compound; space group; experiment; functional; result
Al1 Pt4 Si3 Y2; #115; -; r²SCAN; "G 40.8 GPa; E 113 GPa; Poisson ratio (ν) 0.38; density 10.2 g/cm³; bulk modulus 159 GPa; universal elastic anisotropy (A_U) 3.0"
C6H18N8O6S2; P-1; -; r2SCAN+SOC; "spin-splitting energy ΔE (VB) 0.00 meV; valence-band linear Rashba/Dresselhaus spin-splitting coefficient 0.00 eV Å; spin splitting of the conduction band 0.00 meV; spin-splitting strength α in the conduction band 0.00 eV Å"
Tm2Co3Ga9; Cmcm; -; r²SCAN; "mean atoms-in-molecules (AIM) charge on Tm 1.52 e; mean atoms-in-molecules (AIM) charge on Co -0.57 e; mean atoms-in-molecules (AIM) charge on Ga -0.15 e"
B2 Ir3 Tb1; #191; -; r²SCAN; "ratio of absorption cross-section to particle volume for a small sphere suspended in water at wavelengths of 400 to 700 nm 14 μm²/μm³; ratio of absorption cross-section to particle volume for a small sphere suspended in water at wavelengths of 700 to 1350 nm 4.8 μm²/μm³"
Ca4ZnIn2; R-3m; -; r²SCAN; "maximum ρλ over the transport axes 32.2 ×10⁻¹⁶ Ω m²; current spin polarization -2 %"
Am3 Bi1; #194; -; r2SCAN+rVV10; "R(450 nm) 47 %; R(550 nm) 49 %; R(633 nm) 49 %; R(650 nm) 50 %"
C1 Eu2 F2 N2; #164; -; r2SCAN+U; average europium spin moment with its induced spin polarisation included 6.99 μB
Cu1 Mg2 Pd5; #55; -; r²SCAN; "intraband plasma frequency 4.55 eV; Fermi-surface rms average of v_F 5.19 ×10⁵ m/s; ρ·λ 14.1 ×10⁻¹⁶ Ω m²; smallest intraband plasma frequency 4.05 eV; ħω_p (max) 4.85 eV; best-axis ρλ 12.7 ×10⁻¹⁶ Ω m²"
Ce1 N6 Pr5; #12; -; r²SCAN; formation energy from the elements -1.55 eV atom⁻¹
Am1 Mn3 O12 Ra4; #166; -; r2SCAN+U; total magnetic moment per atom 0.00 μ_B/atom
RbKHgSe; F-43m; -; r2SCAN+rVV10; formation energy from the elements -0.92 eV atom⁻¹
Bi1 Sc5 Te4; #71; -; r2SCAN+rVV10; "ħω_p (intraband, unscreened) 4.32 eV; lowest principal unscreened plasma frequency 3.94 eV; energy of the lowest plasmon mode 16.84 eV; total solar absorptance of an opaque surface 56 %; visible light transmittance of a 10 nm film 55 %; width of the photon-energy range with hyperbolic dispersion 0.00 eV"
Sr3RhCmO6; #167; -; r²SCAN; formation energy from the elements -2.72 eV atom⁻¹
Mg11 Pd4 Pt9; #65; -; r²SCAN; calculated band gap with SOC 0.00 eV
Fr2 Ge1 S3; #12; -; r2SCAN+rVV10 shifted to the HSE06 gap; "n_∞ 1.98; high-frequency relative permittivity 3.91; n(589 nm) 2.04; long-wavelength refractive-index anisotropy 0.115; birefringence at 589 nm 0.137; Abbe coefficient 21"
C6H9BrINO; #14; -; r2SCAN+rVV10; "ΔE_hull 157 meV per atom; E_coh per atom 4.35 eV atom⁻¹; density 2.33 g/cm³; formation energy with SOC -0.256 eV atom⁻¹"
π-gadolinium borate; #15; -; r²SCAN; "B/G ratio 1.79; longitudinal wave velocity 6.86 km s⁻¹; transverse sound velocity 3.88 km s⁻¹; Debye sound velocity v_D 4.31 km s⁻¹; Debye temp. 572 K; theoretical minimum κ_L 1.6 W m-1 K-1"
Bi1 Rb3 Sc2 Se6; #12; -; r2SCAN+rVV10; "electron m* at 19° relative to the a–b plane normal 1.1 mₑ; b-axis electron effective mass 1.7 mₑ; electron effective mass along a direction 19° from [100] 1.9 mₑ"
alpha-alumina; -; band gap = 8.7 eV (α, single crystal); r²SCAN; r2SCAN E_g w/o SOC 7.14 eV
LiAgSe; Pmn21; -; HSE; calculated E_gap 1.52 eV
HfZr2Co; Pnma; -; r²SCAN; "Bader volume averaged over Hf sites 20.7 Å^3; Bader volume averaged over Zr sites 18.8 Å^3; Bader volume averaged over Co sites 21.1 Å^3"
Rb2PuO4; I4/mmm; -; r2SCAN shifted to the HSE06 gap; "n_o(589 nm) 1.99; refractive index along the c axis at 589 nm 1.96"
Fe6Co; C2/m; -; r²SCAN; "partial DOS of Fe 3d states at E_F per eV and Fe atom 0.53; partial DOS of Co 3d states at E_F per eV and Co atom 0.17"
LiCaGdSe3; C2/m; -; HSE; calculated E_gap 1.95 eV